Calculated properties

GGA-PBEsol gives Au2Cu2In [P3m1, No. 156] a cell volume per atom of 16.0 Å³ per atom. r²SCAN gives PbSiCSn [Pmm2] (on the lattice of GeSiCSn) (remark: doubtful) a ⟨vF⟩ of 9.214 10⁵ m/s.